DFT results

crystal; space group; functional; rigidity modulus [GPa]; elastic modulus [GPa]; experiment
RbBaSnNbO6; P4/nmm; r²SCAN; 106; 264; -
CaPr3Zn2; P4/mmm; r²SCAN; 23; 57; -
Pr2Co3Al9; Cmcm; r²SCAN; 75; 184; -
BaSeO3; R3m; r²SCAN; 22; 54; -
Hf8C4N3; C2/m; r²SCAN; 171; 414; -
magnesite (magnesium carbonate); -; r2SCAN+rVV10; 74; 185; shear modulus = 67.93 GPa (calcite type, 298 K, Hill average from measured single-crystal stiffnesses, ultrasonic pulse), Young's modulus = 169.7 GPa (magnesite)
AlHf5N8; F-43m; r²SCAN; 94; 248; -
Ag2MgF8; P21/c; r²SCAN; 18; 46; -
Sc2Se2S; R-3m; r2SCAN+rVV10; 24; 59; -
Zn2(BF4)As; C2; r2SCAN+rVV10; 15; 39; -
LiAg2Sb; I4/mmm; r²SCAN; 18; 49; -
ZnNi3O2(SeO3)2; R-3m; r2SCAN+U; 37; 98; -
In7As5S3; R3m; r²SCAN; 24; 61; -
KNbS2; R3m; r2SCAN+rVV10; 51; 127; -
KBe2Bi2; I4/mmm; r²SCAN; 15; 40; -
Ti3Co2Cd; Fd-3m; r²SCAN; 53; 140; -
Cr2TiV2O10; P-1; r2SCAN+U; 56; 139; -
TiV2N3; R-3m; r²SCAN; 182; 459; -
Nd2Zn6PbGe2; Amm2; r²SCAN; 46; 115; -
NaBe2Bi2; I4/mmm; r²SCAN; 7; 19; -
Mn2FeNiB2; Fmm2; r²SCAN; 156; 384; -
Zr3NbPd2N; Fd-3m; PBEsol; 60; 164; -
BeSiS3; C222; r2SCAN+rVV10; 47; 114; -
CaPb5; Cmmm; r²SCAN; 9; 26; -